According to r2SCAN+D3(BJ)-ATM, C8H8O2Te2 (P-1) (-0.5% biaxial strain in the (001) plane) has a volume of 11.6 Å³/atom.
According to DFT (PBEsol), TaAg<sub>5</sub>Zn<sub>4</sub> (P4/mmm) has a volume of 15.5 Å³/atom.
According to PET-OMat-S (machine-learned potential), triiron boride (Pnma) (under biaxial strain of +2% in the (010) plane) has a volume of 10.0 Å³/atom.
According to PET-OMat-S (machine-learned potential), CoMgIn<sub>3</sub> (Pm-3m) has a volume of 24.8 Å³/atom.
At the DFT (PBEsol) level, FeNi<sub>5</sub> (P4/mmm) (under biaxial strain of +2% in the (001) plane) shows a volume of 10.7 Å³/atom.
At the Stillinger-Weber (force field) level, Cd3Zn3Se5Te (P3m1) (-0.8% biaxial strain in the (0001) plane) shows a volume of 25.8 Å³/atom.
At the SevenNet-0 (machine-learned potential) level, Li<sub>2</sub>CdIn (Fm-3m) shows a volume of 18.7 Å³/atom.
According to HSE06 hybrid DFT, FePd<sub>3</sub>Au (Cmcm) has a volume of 15.2 Å³/atom.
At the r2SCAN+SOC level, Pt<sub>4</sub>Mg<sub>3</sub>Al (I4/mmm) shows a volume of 15.1 Å³/atom.
At the r2SCAN meta-GGA level, marcasite cobalt dinitride shows a volume of 7.6 Å³/atom.
At the DFT (PBEsol) level, IrRhGe<sub>4</sub> (P4/mmm) shows a volume of 17.0 Å³/atom.
According to HSE06 hybrid DFT, ordered Sn<sub>1.5</sub>Si<sub>1.5</sub>N<sub>4</sub> (C2) (uniaxial [001] strain of +1.5%) has a volume of 12.0 Å³/atom.
According to HSE06 hybrid DFT, CsRbPdSi<sub>2</sub> (P3m1) has a volume of 43.8 Å³/atom.
According to DFT (PBEsol), MgGa<sub>2</sub>GeO<sub>6</sub> (R3) has a volume of 9.7 Å³/atom.
At the r2SCAN meta-GGA level, CsCd<sub>4</sub>Bi<sub>3</sub> (P4/mmm) (uniaxial [110] strain of -1.2%) shows a volume of 34.2 Å³/atom.
According to DFT (PBEsol), CsRbLi<sub>2</sub>SSe (Amm2) has a volume of 34.0 Å³/atom.